Calculations on LaAl$_{3}$S$_{6}$ in R3, #146 with r²SCAN yield a ΔE$_{f}$ of -1.51 eV atom⁻¹.